DFT results

In5Al2N3As4 [R3m], P(As) (site 4 of 4), 25% P by DFT-r2SCAN → density of states within about 0.4 eV of the Fermi energy 0.056 states/eV per atom
YPdAs [P63mc] by SevenNet-0 (machine-learned potential) → ΔHf -1.19 eV per atom
BaLaPd2Ga2, (11-20) film, about 9 Å thick, with Sn for the outermost Ga by HISS → vacuum work function 3.60 eV
La2PtAuZn4 [Amm2] by DFT (LDA) → density of states within about 0.4 eV of the Fermi energy 0.584 states/eV per atom
cubic ZnS, Mn(Zn), 1 in 16 by DFT (LDA) (remark: doubtful: it includes the strain energy of another functional's geometry) → substitutional energy 1.46 eV
stannite Cu2CdSnTe4, Hg(Cd), 1 in 4 by DFT-PBEsol → substitutional energy 0.40 eV
B2Al3In3Sb4As4 [C2] by PET-OMat-S (machine-learned potential) → ΔHf 0.03 eV per atom
Ta4AuC2P [P-6m2], neutral C(Au), 32-atom cell, from the pure elements by DFT-r2SCAN → E_f 3.07 eV
TiAl5 [Cmmm], (010) slab, 12.5 Å film by PBEsol+DMFT → long-time d-shell moment in the paramagnet (maximum over sites) 0.119 μB, max. instantaneous d moment 1.665 μB, m*/m_band 1.066
La4AuAg2Ga [R-3m], (10-10) slab, 4.6 Å film by DFT-PBEsol → specific surface energy 0.98 J/m²
NbAu2 [P6/mmm], Mo substituting for Nb, 1 in 9 by DFT-HSE06 → density of states within about 0.4 eV of the Fermi energy 0.297 states/eV per atom
CdHg5Te6 [P31m] by MVS → hole eff. mass (directional harmonic avg.) 0.248 mₑ
ScTe [P63/mmc], Pb(Sc), 1 in 16 by DFT-HSE06 → density of states within about 0.4 eV of the Fermi energy 0.459 states/eV per atom
Sc8Co6GaGe [I4/mmm] by MACE-MPA-0 (machine-learned potential) → volume per atom 16.1 Å^3/atom
Ca4IrCu [C2/c], (001) surface, 10.6 Å film by HISS → density of states within about 0.2 eV of the Fermi energy 0.523 states/eV per atom
Au2AgZn4 [R-3m] by DFT-r2SCAN → volume per atom 16.6 Å^3/atom